First-principles data

formula	space group	case	theory	lattice strain perpendicular to the (001) planes [%]
Ba2TiMoO6	P4/mmm	-1.5% biaxial strain in the (001) plane	PBE	1.228
SrCu2O2	I41/amd	+0.8% biaxial strain in the (001) plane	PBE	-0.565
δ′-Ti2N	I41/amd	-0.75% biaxial strain in the (001) plane	PBEsol	0.434
Ti2RuAl3	I-4m2	+1.2% biaxial strain in the (001) plane	PBEsol	-1.312
Pb2AlTaO6	P4/mmm	+0.5% biaxial strain in the (001) plane	PBE	-0.411
PdAuAg6	P4/mmm	-0.8% biaxial strain in the (001) plane	r2SCAN	1.186
BaPbZr2O6	P4/mmm	+0.5% biaxial strain in the (001) plane	PBE	-0.282
SnSiTe	P4/nmm	+0.8% biaxial strain in the (001) plane	r2SCAN+rVV10	-0.684